First-principles data

formula; space group; case; functional; result
Co4PtNi15; P4/mmm; Pd substituting for Co (site 2 of 2), 12.5% Pd; DFT (r2SCAN); "a-axis lattice constant 3.561 Å; c lattice constant 17.34 Å; average bond length at the dopant site (12 nearest neighbors) 2.533 Å; relative change in mean atomic volume 1.046 %"
PtTe; R3̄m, no. 166; W dopant on a Pt site, 1 in every 14 substituted; r²SCAN+rVV10; "a-axis lattice constant 3.973 Å; c lattice constant 20.26 Å; average bond length at the dopant site (6 nearest neighbors) 2.658 Å; relative change in mean atomic volume 0.653 %"
Ti7Sn4; C2/m; Bi substituting for Sn (10-fold site), 1 in 12; DFT (r2SCAN); "a-axis lattice constant 9.878 Å; unit-cell parameter b 5.705 Å; c lattice constant 8.122 Å; average bond length at the dopant site (10 nearest neighbors) 2.888 Å; relative change in mean atomic volume 0.446 %"
CoPtRuTa; Pmmm, no. 47; Zn dopant on a Co site, 1 in every 8 substituted; DFT (PBEsol); "a-axis lattice constant 3.746 Å; unit-cell parameter b 3.748 Å; c lattice constant 3.944 Å; average bond length at the dopant site (12 nearest neighbors) 2.733 Å; relative change in mean atomic volume 0.793 %"
1T-tantalum disulfide; -; O dopant on a S site, dopant: O, 12.5%; r²SCAN+D3(BJ); "a-axis lattice constant 3.314 Å; c lattice constant 5.956 Å; average bond length at the dopant site (3 nearest neighbors) 2.075 Å; relative change in mean atomic volume -2.274 %"
PdSe2; P21/c; Ag substituting for Pd, 1 in 12; rVV10; "a-axis lattice constant 4.124 Å; unit-cell parameter b 6.111 Å; c lattice constant 6.222 Å; average bond length at the dopant site (4 nearest neighbors) 2.721 Å; relative change in mean atomic volume -2.658 %"
AgPd₂W; P4/mmm, no. 123; Au dopant on an Ag site, dopant: Au, 12.5%; DFT (r2SCAN); "a-axis lattice constant 2.787 Å; c lattice constant 8.006 Å; average bond length at the dopant site (12 nearest neighbors) 2.856 Å; relative change in mean atomic volume 0.116 %"
GeIr₂La; I4₁/amd, no. 141; -; DFT (r2SCAN); "a-axis lattice constant 4.192 Å; c lattice constant 36.06 Å"